Calculated properties

Compound	Symmetry	Functional	Result
NaAuP	C2/m	r2SCAN meta-GGA	number of electrons in occupied 5d states per Au atom 9.6; EF-referenced center of mass of the occupied Au 5d partial DOS -4.67 eV; number of electrons in occupied 3p states per P atom 3.9; EF-referenced center of mass of the occupied P 3p partial DOS -3.43 eV
Ag2PoSe3	#15	r²SCAN+rVV10	lightness in the CIE L*a*b* color space 84; CIELAB a* 0.00; yellowness (b*) 1; C*ab 1
PdSbO4	#65	r2SCAN meta-GGA	number of electrons in occupied 2p states per O atom 5.0; EF-referenced center of mass of the occupied O 2p partial DOS -4.68 eV
VO3	#12	GW (G0W0 from r²SCAN)	calculated band-gap energy 3.32 eV